Simulation summary

1. SrNbSbS₆ (space group No. 149), [0001] axis strained by +3%, remaining dimensions unchanged: DFT-LDA mean distance to the nearest neighbour 2.494 Å, shortest distance from S to its first shell of neighbours 2.423 Å, longest distance from S to its first shell of neighbours 2.501 Å
2. TiSiN₂O (space group No. 9): r²SCAN (remark: doubtful) hole mass (harmonic mean over directions) 2.409 m_e
3. platinum hafnium silicide Pt₆HfSi₂ (space group No. 174), under an applied pressure of 9 GPa: GGA-PBEsol calculated band gap 0.00 eV
4. pyrite platinum diphosphide: GGA-PBEsol bulk modulus 197 GPa